Simulation summary

With PBEsol, we obtain for Nb2Ru [P-3m1] a bulk modulus K of 236 GPa.